According to DFT-r2SCAN, PdPt₉In₂ [P4/mmm, tetragonal] has a color coordinate L* of 85, an a* value of -1, a CIE b* of 6 and a chroma (C*_ab) of 6.
At the DFT-r2SCAN level, Pd₃Cu₃Ag [P6₃/m, hexagonal] shows a color coordinate L* of 82, an a* value of 1, a CIE b* of 3 and a chroma (C*_ab) of 3.
According to DFT-r2SCAN, ScMoRh₆ [P4/mmm, tetragonal] has a color coordinate L* of 86, an a* value of 2, a CIE b* of 1 and a chroma (C*_ab) of 2.
According to DFT-r2SCAN, Fe₇Zn [I4/mmm, tetragonal] has a color coordinate L* of 77, an a* value of 2, a CIE b* of 2 and a chroma (C*_ab) of 3.
According to DFT-r2SCAN, Ti₅MnAl₂ [I4/mmm, tetragonal] has a color coordinate L* of 79, an a* value of 1, a CIE b* of 0.00 and a chroma (C*_ab) of 1.
At the DFT-r2SCAN level, Sc₂RhCu [Fm3̄m, cubic] shows a color coordinate L* of 70, an a* value of 0.00, a CIE b* of 13 and a chroma (C*_ab) of 13.
At the DFT-r2SCAN level, YbPdTl [P-62m] shows a color coordinate L* of 81, an a* value of 5, a CIE b* of 8 and a chroma (C*_ab) of 9.
According to DFT-r2SCAN, ordered In₄.₅Ga₀.₅Bi [P4/mmm, tetragonal] has a color coordinate L* of 93, an a* value of 0.00, a CIE b* of 0.00 and a chroma (C*_ab) of 0.00.
According to DFT-r2SCAN, LaHg₃ [P6₃/mmc, hexagonal] has a color coordinate L* of 77, an a* value of 10, a CIE b* of 9 and a chroma (C*_ab) of 13.
At the DFT-r2SCAN level, Cu7AgAu4 [C2/m] shows a color coordinate L* of 84, an a* value of 2, a CIE b* of 8 and a chroma (C*_ab) of 9.
At the DFT-r2SCAN level, LaCoNi [P6̄m2, hexagonal] shows a color coordinate L* of 81, an a* value of -1, a CIE b* of 1 and a chroma (C*_ab) of 1.
According to DFT-r2SCAN, Sc2SbP [P63/mmc] has a color coordinate L* of 70, an a* value of 0.00, a CIE b* of -7 and a chroma (C*_ab) of 7.
According to DFT-r2SCAN, SrY₂Ir₂ [I4/mmm, tetragonal] has a color coordinate L* of 74, an a* value of 1, a CIE b* of 7 and a chroma (C*_ab) of 7.
According to r2SCAN+rVV10, Y₈SiAs₃Te₄ [R3̄m, rhombohedral] has a color coordinate L* of 61, an a* value of 3, a CIE b* of -4 and a chroma (C*_ab) of 5.
At the DFT-r2SCAN level, Pd₂Au₈Zn [C2/m, monoclinic] shows a color coordinate L* of 81, an a* value of 1, a CIE b* of 6 and a chroma (C*_ab) of 6.
According to DFT-r2SCAN, V₄Ru₅Ge [P4/mmm, tetragonal] has a color coordinate L* of 81, an a* value of 1, a CIE b* of -2 and a chroma (C*_ab) of 2.